Calculated properties

* ferroelectric lithium niobate in #161, (11-20) surface, slab thickness = 10.4 Å: HSE06@PBE E_vac − E_CBM 2.81 eV [experiment: LiNbO3 (R3c): electron affinity = 1.5 eV]
* LiI (lithium iodide), (110) film, thickness: approx. 10 Å: PBEsol E_vac − E_CBM 2.10 eV
* CaF2 (calcium fluoride) in #26, (010) surface, slab thickness = 12.5 Å: PBE E_vac − E_CBM 2.20 eV
* P-gold(I) bromide, sheet, 1-layer: LDA E_vac − E_CBM 3.32 eV
* wurtzite CdO in P63mc, (11-20) surface, 5.5 Å film: PBEsol E_vac − E_CBM 4.96 eV
* 3R-molybdenum disulfide, sheet, N = 3 layers: HSE06@PBE (remark: doubtful) E_vac − E_CBM 3.81 eV [experiment: MoS2 (P63/mmc): electron affinity = 4 eV]
* MgSiO3 (magnesium metasilicate) in #12, (100) surface, slab thickness = 18.8 Å: PBE+D4 E_vac − E_CBM 3.31 eV
* AgAlSSe in #9, (010) surface, slab thickness = 8.3 Å: PBE+D3(BJ) E_vac − E_CBM 3.97 eV
* ZrO2 (zirconia), (101) film, around 15 angstroms thick, outermost oxygen swapped out for selenium: r2SCAN+D3(BJ) E_vac − E_CBM 4.62 eV
* RbO in #71, (100) surface, slab thickness = 4.2 Å: TPSS E_vac − E_CBM 0.81 eV
* B2 potassium chloride, (110) surface, slab thickness = 8.1 Å: PBE E_vac − E_CBM 1.40 eV [experiment: KCl (Fm-3m): electron affinity = 0.413 eV]
* ZrAsBr in P3m1, sheet, 3 layers: r2SCAN (remark: doubtful) E_vac − E_CBM 3.52 eV
* Be3ZnSTeSe2 in #8, (010) surface, slab thickness = 15.2 Å: PBEsol E_vac − E_CBM 4.11 eV
* Ge2SiN4 in P21/m, (010) surface, 7.6 Å film: PBEsol E_vac − E_CBM 4.90 eV
* alumotantite (aluminum tantalate), (010) surface, slab thickness = 5.6 Å: PBE E_vac − E_CBM 2.98 eV
* InGa2P3 in #119, (100) surface, slab thickness = 7.9 Å: HSE06@PBE E_vac − E_CBM 3.83 eV
* GeSiO4 in Pmn21, (100) surface, 8.3 Å film: PBE E_vac − E_CBM 5.68 eV
* zinc-blende cadmium telluride in #216, (110) surface, slab thickness = 6.9 Å: PBEsol E_vac − E_CBM 3.73 eV [experiment: CdTe (cubic, F-43m): electron affinity = 4.28 eV]
* ordered LiCd0.5Zn0.5P in #160, (11-20) surface, slab thickness = 4.2 Å: PBE0@PBE E_vac − E_CBM 2.23 eV
* ordered Al0.25Ga0.75Te0.5Se0.25S0.25, sheet: PBEsol (remark: doubtful) E_vac − E_CBM 4.11 eV
* Al2GaB3N3P3 in P31m, (10-10) surface, 14.3 Å film: PBE E_vac − E_CBM 3.57 eV
* W2MoTe3Se3, sheet: HSE06 (remark: doubtful) E_vac − E_CBM 3.63 eV
* beta-PbO in Pbcm, sheet, 2 layers: PBE+D3(BJ) E_vac − E_CBM 2.31 eV
* ordered Sc0.6Al0.4N in #12, (110) surface, slab thickness = 11.6 Å: r2SCAN E_vac − E_CBM 3.88 eV